With vdW-DF3-opt1, we obtain for magnesium selenate (100) (space group I-4, #82) (thickness t = 5.4 Å) (remark: doubtful: it includes the strain energy of another functional's geometry) an E_surf of 0.42 J m-2.

With GGA-PBEsol, we obtain for CaMg5La4 (101) (space group P4/mmm, #123) (thickness t = 15.4 Å) a D(E) averaged from about 0.2 eV below to about 0.2 eV above EF of 1.103 states/eV per atom.

With SCAN+rVV10, we obtain for a neutral Cs vacancy defect in Cs2CuAuCl2Br4 (space group I4/mmm, #139) (30-atom host supercell) (remark: doubtful: the moment doesn't fit the electron count, so bands are partly filled on this k-mesh) a calculated largest energy gap near the Fermi level of 1.528 eV and a calculated HOMO-LUMO energy gap ΔEHL of 0.000 eV.

Calculations on Sn2HgBi2 (space group P-1, #2) with PET-OMAD-S (machine-learned potential) (remark: doubtful: it relaxed to a cell whose proportions differ from the given one's by over 8%) yield a volume of 28.1 Å³ per atom.